DFT results

1. ScCaCsF6 in P-6: PET-MAD-S 1.6 (machine-learned potential) formation energy from the elements -3.88 eV atom⁻¹
2. Al6TaTi in C2/m: DFT-r2SCAN formation energy from the elements -0.41 eV atom⁻¹
3. In2ZnSe4 in P-42m: r2SCAN+D4 formation energy from the elements -0.75 eV atom⁻¹
4. Ca3GeO5 in P-43m: DFT-r2SCAN formation energy from the elements -2.77 eV atom⁻¹
5. TaTi2C3 in P4/nmm: DFT-PBEsol formation energy from the elements -0.87 eV atom⁻¹
6. Zn2Ni3Fe3C2 in Fmmm: DFT-HSE06 formation energy from the elements 0.03 eV atom⁻¹
7. Fe7Pt2 in P-31m: DFT-r2SCAN formation energy from the elements -0.09 eV atom⁻¹
8. In2Mg3O6 in R3m: SevenNet-l3i5 (machine-learned potential) formation energy from the elements -2.10 eV atom⁻¹
9. Al2Zn3MgBa4 in Cm: PET-OMat-S (machine-learned potential) formation energy from the elements -0.16 eV atom⁻¹
10. Mo2TaN in C2/m: RPA@r2SCAN formation energy from the elements -0.37 eV atom⁻¹
11. TiRuRhIn in F-43m: RPA@r2SCAN formation energy from the elements -0.63 eV atom⁻¹
12. SrBaNF in R3m: DFT-PBEsol formation energy from the elements -1.88 eV atom⁻¹
13. GaAlSe2 in Cm: SG4 (remark: doubtful: it includes the strain energy of another functional's geometry) formation energy from the elements -0.58 eV atom⁻¹
14. Zn3CdSeS2Te in Cm: optB86b-vdW (remark: doubtful: it includes the strain energy of another functional's geometry) formation energy from the elements -0.61 eV atom⁻¹
15. ZnIrCa in Imma: PET-OMAD-S (machine-learned potential) formation energy from the elements -0.44 eV atom⁻¹
16. Nb4C3 in R3m: DFT (LDA) (remark: doubtful: it includes the strain energy of another functional's geometry) formation energy from the elements -0.58 eV atom⁻¹